Computed values

r2SCAN predicts that rhombohedral Cu4Nb3WO12 (R-3, rhombohedral) has a D_calc of 6.90 g cm⁻³, a formation energy with respect to competing phases of 125 meV/atom, a crystal binding energy relative to isolated atoms of 5.82 eV per atom and a total density of states (TDOS) at E_F of 0.21 per eV per atom. r2SCAN gives orthorhombic SrRh2Se4 (Pnma, orthorhombic) a D_calc of 6.86 g cm⁻³, a formation energy with respect to competing phases of 56 meV/atom and a crystal binding energy relative to isolated atoms of 4.24 eV per atom. r2SCAN gives orthorhombic K2Ba3Nb2Re2O13 (Cmcm, orthorhombic) a D_calc of 6.90 g cm⁻³, a formation energy with respect to competing phases of 55 meV/atom, a crystal binding energy relative to isolated atoms of 5.90 eV per atom and a total density of states (TDOS) at E_F of 0.07 per eV per atom. r2SCAN gives Mn3Pd (Immm) a D_calc of 7.65 g cm⁻³, a formation energy with respect to competing phases of 0 meV/atom, a crystal binding energy relative to isolated atoms of 3.72 eV per atom and a total density of states (TDOS) at E_F of 0.43 per eV per atom. r2SCAN+U gives trigonal Ca2TiF6 (P-3m1, trigonal) a D_calc of 3.51 g cm⁻³ and a formation energy with respect to competing phases of 9 meV/atom. r2SCAN predicts that hexagonal CaGe8 (P63mc, hexagonal) has a D_calc of 4.96 g cm⁻³, a crystal binding energy relative to isolated atoms of 3.84 eV per atom and a total density of states (TDOS) at E_F of 0.025 per eV per atom. r2SCAN+rVV10 gives tetragonal MgZrSnO4 (I4/mmm, tetragonal) a D_calc of 5.03 g cm⁻³, a formation energy with respect to competing phases of 181 meV/atom and a crystal binding energy relative to isolated atoms of 5.97 eV per atom. r2SCAN gives trigonal CaMn2Co5 (P-3m1, trigonal) a D_calc of 5.88 g cm⁻³, a formation energy with respect to competing phases of 22 meV/atom, a crystal binding energy relative to isolated atoms of 4.11 eV per atom and a total density of states (TDOS) at E_F of 0.47 per eV per atom. r2SCAN predicts that MgNiF5 (C2/c) has a D_calc of 3.73 g cm⁻³ and a crystal binding energy relative to isolated atoms of 4.23 eV per atom. r2SCAN gives tetragonal VMo2Cr (P4/nmm, tetragonal) a D_calc of 8.59 g cm⁻³, a formation energy with respect to competing phases of 90 meV/atom, a crystal binding energy relative to isolated atoms of 4.86 eV per atom and a total density of states (TDOS) at E_F of 0.48 per eV per atom. r2SCAN predicts that triclinic ZnAuF3 (P-1, triclinic) has a D_calc of 8.05 g cm⁻³, a formation energy with respect to competing phases of 51 meV/atom, a crystal binding energy relative to isolated atoms of 3.33 eV per atom and a total density of states (TDOS) at E_F of 0.05 per eV per atom. r2SCAN gives orthorhombic Cr2Mn4GeSiC2 (Amm2, orthorhombic) a D_calc of 6.39 g cm⁻³, a formation energy with respect to competing phases of 55 meV/atom, a crystal binding energy relative to isolated atoms of 4.48 eV per atom and a total density of states (TDOS) at E_F of 0.43 per eV per atom. r2SCAN+rVV10 predicts that monoclinic Na3LaBi2Se6 (C2/m, monoclinic) has a D_calc of 5.65 g cm⁻³, a formation energy with respect to competing phases of 0 meV/atom and a crystal binding energy relative to isolated atoms of 3.65 eV per atom. r2SCAN+rVV10 predicts that Mn2GeSe5 (C2221) has a D_calc of 4.97 g cm⁻³, a formation energy with respect to competing phases of 131 meV/atom and a crystal binding energy relative to isolated atoms of 3.53 eV per atom. r2SCAN+rVV10 gives triclinic LiHg6Os7O24 (P-1, triclinic) a D_calc of 10.78 g cm⁻³, a crystal binding energy relative to isolated atoms of 4.38 eV per atom and a total density of states (TDOS) at E_F of 0.081 per eV per atom. r2SCAN gives monoclinic Nd2CuAlO6 (P21/c, monoclinic) a D_calc of 7.12 g cm⁻³ and a formation energy with respect to competing phases of 47 meV/atom. Experiment gives TiNi (phase not stated) a density of 6.45 g/cm³ (near-equiatomic alloy). r2SCAN predicts that TiNi (P21/c) (no spin) has a D_calc of 6.65 g cm⁻³, a crystal binding energy relative to isolated atoms of 5.04 eV per atom and a total density of states (TDOS) at E_F of 0.914 per eV per atom. r2SCAN+rVV10 predicts that orthorhombic MoPNSe3 (Pmc21, orthorhombic) has a D_calc of 4.68 g cm⁻³, a formation energy with respect to competing phases of 485 meV/atom, a crystal binding energy relative to isolated atoms of 3.77 eV per atom and a total density of states (TDOS) at E_F of 0.17 per eV per atom. r2SCAN+rVV10 predicts that cubic MgPdTe (P-43m, cubic) has a D_calc of 6.94 g cm⁻³, a formation energy with respect to competing phases of 67 meV/atom, a crystal binding energy relative to isolated atoms of 3.62 eV per atom and a total density of states (TDOS) at E_F of 0.04 per eV per atom. r2SCAN gives rhombohedral Sr3Ca2O5 (R-3m, rhombohedral) a D_calc of 4.45 g cm⁻³, a formation energy with respect to competing phases of 27 meV/atom and a crystal binding energy relative to isolated atoms of 5.42 eV per atom. r2SCAN+U gives trigonal CoFeIn2O6 (P3m1, trigonal) a D_calc of 6.34 g cm⁻³ and a formation energy with respect to competing phases of 66 meV/atom. r2SCAN predicts that hexagonal indium monoxide (P63/mmc, hexagonal) (spin-restricted) has a D_calc of 6.59 g cm⁻³, a crystal binding energy relative to isolated atoms of 4.07 eV per atom and a total density of states (TDOS) at E_F of 0.029 per eV per atom. r2SCAN predicts that cubic FeBeSi2 (Fm-3m, cubic) has a D_calc of 4.91 g cm⁻³, a formation energy with respect to competing phases of 438 meV/atom, a crystal binding energy relative to isolated atoms of 4.23 eV per atom and a total density of states (TDOS) at E_F of 0.26 per eV per atom. r2SCAN predicts that orthorhombic Ca2RhSi (Cmcm, orthorhombic) has a D_calc of 3.99 g cm⁻³, a formation energy with respect to competing phases of 116 meV/atom, a crystal binding energy relative to isolated atoms of 4.16 eV per atom and a total density of states (TDOS) at E_F of 0.45 per eV per atom. Measurements on Mn2F5 (phase not stated) find a density of 3.86 g/cm³ (powder, directly measured, not X-ray). r2SCAN+U+rVV10 predicts that monoclinic Mn2F5 (C2/c, monoclinic) has a D_calc of 3.81 g cm⁻³ and a formation energy with respect to competing phases of 31 meV/atom. r2SCAN predicts that tetragonal BaMnGe (P4/nmm, tetragonal) has a D_calc of 5.44 g cm⁻³, a formation energy with respect to competing phases of -53 meV/atom, a crystal binding energy relative to isolated atoms of 3.59 eV per atom and a total density of states (TDOS) at E_F of 0.10 per eV per atom. r2SCAN predicts that hexagonal Al4Si3C6 (P63mc, hexagonal) (spin-restricted) has a D_calc of 3.09 g cm⁻³ and a crystal binding energy relative to isolated atoms of 5.88 eV per atom. r2SCAN predicts that rhombohedral Bi3ZrIr4O14 (R-3m, rhombohedral) has a D_calc of 10.62 g cm⁻³, a crystal binding energy relative to isolated atoms of 5.07 eV per atom and a total density of states (TDOS) at E_F of 0.364 per eV per atom. r2SCAN+U+rVV10 gives orthorhombic TiSbO2 (Cmc21, orthorhombic) a D_calc of 5.50 g cm⁻³, a formation energy with respect to competing phases of 65 meV/atom and a total density of states (TDOS) at E_F of 0.12 per eV per atom. r2SCAN+rVV10 gives rhombohedral CoGaTaS5 (R3m, rhombohedral) a D_calc of 5.34 g cm⁻³, a formation energy with respect to competing phases of 60 meV/atom, a crystal binding energy relative to isolated atoms of 4.79 eV per atom and a total density of states (TDOS) at E_F of 0.31 per eV per atom. r2SCAN+rVV10 predicts that triclinic Au3IrOF4 (P-1, triclinic) has a D_calc of 11.13 g cm⁻³, a formation energy with respect to competing phases of 43 meV/atom, a crystal binding energy relative to isolated atoms of 3.76 eV per atom and a total density of states (TDOS) at E_F of 0.24 per eV per atom. r2SCAN gives hexagonal NbMnB (P-62m, hexagonal) a D_calc of 7.97 g cm⁻³, a formation energy with respect to competing phases of 69 meV/atom, a crystal binding energy relative to isolated atoms of 5.78 eV per atom and a total density of states (TDOS) at E_F of 0.40 per eV per atom.